[DFT-r2SCAN] Pd7In3 in C2/m: (ρλ)_max (worst transport axis) = 23.5 ×10⁻¹⁶ Ω m²
[DFT-r2SCAN] V2WRu in P4/mmm: electric field gradient (EFG) Vzz at ruthenium nuclei = 6.55 ×10²¹ V/m², EFG asymmetry parameter η at the Ru site = 0.00, magnitude of the Ru quadrupole coupling constant = 72.9 MHz, highest-frequency Ru NQR line = 21.9 MHz